DFT results

DFT-r2SCAN gives As1 Cr1 Zr1 (P-62m, no. 189) a Zr-4d N(EF) per eV per Zr atom of 0.61, a Cr-3d N(EF) per eV per Cr atom of 1.12, an As-4s N(EF) per eV per As atom of 0.018 and an As-4p N(EF) per eV per As atom of 0.16.

DFT-r2SCAN gives Cu2 In1 S2 Se1 (Cc, no. 9) a Cu-3d N(EF) per eV per Cu atom of 0.60, an In-5s N(EF) per eV per In atom of 0.013, an In-5p N(EF) per eV per In atom of 0.046, a Se-4p N(EF) per eV per Se atom of 0.71 and a S-3p N(EF) per eV per S atom of 0.40.

DFT-r2SCAN gives Cr6 Ge6 Y1 (Amm2, no. 38) an Y-4d N(EF) per eV per Y atom of 0.38, a Cr-3d N(EF) per eV per Cr atom of 0.44, a Ge-4s N(EF) per eV per Ge atom of 0.024 and a Ge-4p N(EF) per eV per Ge atom of 0.12.

DFT-r2SCAN predicts that Eu2 H4 Li1 (I4/mmm, no. 139) has a Eu-5d N(EF) per eV per Eu atom of 0.91, a Eu-4f N(EF) per eV per Eu atom of 0.63 and a H-1s N(EF) per eV per H atom of 0.042.

DFT-r2SCAN predicts that Ca2 In7 Mg12 (P-3, no. 147) has a Ca-3d N(EF) per eV per Ca atom of 0.37, an In-5s N(EF) per eV per In atom of 0.060 and an In-5p N(EF) per eV per In atom of 0.54.

DFT-r2SCAN gives Ca3Cu2Ga2 (Pbcm) a Ca-3d N(EF) per eV per Ca atom of 0.39, a Cu-3d N(EF) per eV per Cu atom of 0.12, a Ga-4s N(EF) per eV per Ga atom of 0.025 and a Ga-4p N(EF) per eV per Ga atom of 0.71.

DFT-r2SCAN gives Cu2 In3 Pd1 Sc3 (P-62m, no. 189) a Sc-3d N(EF) per eV per Sc atom of 0.82, a Pd-4d N(EF) per eV per Pd atom of 0.13, a Cu-3d N(EF) per eV per Cu atom of 0.081, an In-5s N(EF) per eV per In atom of 0.023 and an In-5p N(EF) per eV per In atom of 0.32.

DFT-r2SCAN predicts that V (Fd-3m) has a V-3d N(EF) per eV per V atom of 1.30.